Crystal, Symmetry, Case, experimental value, Functional, net spin moment [Bohr magnetons per atom]
Ba2TiVS6, P-3m1, -, -, DFT-PBEsol, 0.03
GdInOSe2, P4/nmm, -, -, PBE+U, 0.00
CoCl2 (cobalt dichloride), -, "2D sheet, in-plane uniaxial ε = +1%, ⊥ shortest lattice translation", -, PBE+U, 1.00
SrFeCO2, P4/mmm, +0.75% uniaxial strain along [001], -, RPBE, 0.35
Mn2CuAl, Pmmm, -, -, DFT-PBEsol, 1.36
BaMnSb, Pnma, -, -, DFT-PBE, 1.33
Zr2CoP2, P6_3/mmc, -, -, DFT-PBE, 0.00
FeIr2Ni4Ge, P4/mmm, -1% biaxial strain in the (100) plane, -, DFT-PBE, 0.69
Heusler Ni2MnSn, Fm-3m, +1.6% biaxial strain in the (111) plane, "unstrained Ni2MnSn (L2_1 Heusler, Fm-3m): saturation moment per atom = 1.05 μB", rSCAN, 1.10
BaFe2P2I2, Immm, uniaxially strained by +1% along [100], -, DFT-PBEsol, 0.34
LaMn4Bi12, Im-3, -, -, DFT-PBE, 0.72
Co4VZrSi4, C2/m, -, -, DFT-PBEsol, 0.05